DFT results

amorphous SiO2 with 4.1 OH per 100 Å² of surface, reaction MoF6 → MoF5* + F* at a full inhibitor layer of trimethoxy(propyl)silane (bound by Si(nPr)(OMe)3 + H* → SiC5H13O2* + CH4O; 2.8 per nm²), less one molecule per cell,, 1.45 nm² periodic slab, gas held at 10 Pa
functional: transition-state theory on r2SCAN+rVV10
remark: not checked against measurements; an unconfirmed saddle; one patch of a glass that a learned potential made; the slab has a lower form; with estimated vibrations
Arrhenius activation energy of the reaction from the adsorbed state (400 °C): 0.69 eV
log10 of the prefactor of the reaction from the adsorbed state in s⁻¹ (400 °C): 11.1
log10 of the rate constant of the reaction from the adsorbed state in s⁻¹ (400 °C): 5.9
log10 of the forward rate per site in s⁻¹, ignoring the reverse reaction (400 °C): -2.1